Simulation summary

Within EV93, a Si$_{B}$ center (site 1 of 2) in orthorhombic manganese(II) tetraborate [Cmcm] (on 1 of 16 sublattice sites) is found to have a total spin magnetic moment of the cell of 19 μB and a highest spin magnetic moment among all atomic sites of 4.352 μB. A neutral v$_{Cd}$ center (site 3 of 3) in rhombohedral cadmium(II) selenide [R3m] (24-site supercell) was studied in DFT-LDA (remark: doubtful: the moment doesn't fit the electron count, so bands are partly filled on this k-mesh), where its total spin magnetic moment of the cell equals 0.663 μB and its highest spin magnetic moment among all atomic sites equals 0.076 μB. Within HISS, a Na$_{K}$ center in tetragonal KTiF$_{2}$Cl$_{2}$ [P4/mmm] (on 1 of 4 sublattice sites) is found to have a total spin magnetic moment of the cell of 4 μB and a highest spin magnetic moment among all atomic sites of 0.785 μB. An O$_{N}$ center (site 7 of 7) in rhombohedral Ga$_{3}$AlB$_{3}$N$_{7}$ [R3m] (x_O = 14.3%) was studied in DFT-LDA (remark: doubtful: the moment doesn't fit the electron count, so bands are partly filled on this k-mesh), where its total spin magnetic moment of the cell equals 0.678 μB and its highest spin magnetic moment among all atomic sites equals 0.086 μB. A Cl$_{O}$ center in monoclinic K$_{4}$IrO$_{4}$ [C2/m] (on 1 of 16 sublattice sites) was studied in r2SCAN+D3(BJ), where its total spin magnetic moment of the cell equals 11 μB and its highest spin magnetic moment among all atomic sites equals 1.355 μB. Within DFT (PBEsol), a neutral v$_{O}$ center (7-fold site) in triclinic Cs$_{4}$FeO$_{3}$ [P$\bar{1}$] (32-site supercell) (remark: doubtful: the moment doesn't fit the electron count, so bands are partly filled on this k-mesh) is found to have a total spin magnetic moment of the cell of 14.17 μB and a highest spin magnetic moment among all atomic sites of 3.002 μB. Within r2SCAN+rVV10, a Pb$_{Al}$ center (site 3 of 3) in orthorhombic aluminium tetraoxycarbide [Cmc2$_{1}$] (x_Pb = 12.5%) is found to have a total spin magnetic moment of the cell of 1 μB and a highest spin magnetic moment among all atomic sites of 0.376 μB. Within r2SCAN+rVV10, a Li$_{Bi}$ center in rhombohedral BFO [R3c] (on 1 of 8 sublattice sites) is found to have a total spin magnetic moment of the cell of 2 μB and a highest spin magnetic moment among all atomic sites of 3.871 μB. Within DFT (PBEsol), a neutral Ca vacancy in Ca3Al3Si2TaO14 [P321] (46-atom cell) is found to have a total spin magnetic moment of the cell of 2 μB and a highest spin magnetic moment among all atomic sites of 0.376 μB. Cd substituting for Tl (8-fold site) in Tl3CoCl5 [I4/mcm] (1 in 12) was studied in BEEF-vdW, where its total spin magnetic moment of the cell equals 11 μB and its highest spin magnetic moment among all atomic sites equals 2.335 μB. Within hybrid DFT (HSE06), neutral vanadium on the Hf site (next to 1 C and 5 N) in orthorhombic Hf$_{3}$VCN$_{3}$ [Amm2] (32-site supercell) is found to have a total spin magnetic moment of the cell of 9.514 μB and a highest spin magnetic moment among all atomic sites of 2.101 μB. Si substituting for Al (site 2 of 4) in GaAl7P8 [P-42m] (1 in 14) was studied in DD-r2SCANH (remark: doubtful), where its total spin magnetic moment of the cell equals 0.000 μB and its highest spin magnetic moment among all atomic sites equals 0.000 μB.